r²SCAN gives monoclinic (P21/c) HfO2 with La on 9.38% of the cation sites and V on 9.38% of the cation sites (stress-free, one quasi-random Hf26La3V3O64 cell) a mean static permittivity (at fixed strain) of 23.8, a lowest principal static permittivity (at fixed strain) of 18.6, a middle principal static permittivity (at fixed strain) of 25.1 and a highest principal static permittivity (at fixed strain) of 27.6.
r2SCAN+rVV10 gives Sr-Ta co-doped m-Hf0.5Zr0.5O2 (P21/c), 6.25 cat% Sr and 12.5 cat% Ta (cell and ions relaxed to zero stress, single Hf13Zr13Ta4Sr2O64 SQS cell) a mean static permittivity (at fixed strain) of 19.8, a lowest principal static permittivity (at fixed strain) of 15.8, a middle principal static permittivity (at fixed strain) of 21.1 and a highest principal static permittivity (at fixed strain) of 22.5.